At the r2SCAN+rVV10 level, amorphous Zn42Ge30Si20In8 oxide (remark: a learned potential made the glass) shows a Cahill-Pohl lower limit to the thermal conductivity at room temperature of 0.90 W m-1 K-1, a Cahill-Pohl minimum thermal conductivity at high temperature of 0.99 W m-1 K-1, a longitudinal acoustic (LA) sound velocity v_LA of 4.78 km/s and a transverse sound velocity v_t of 2.51 km/s.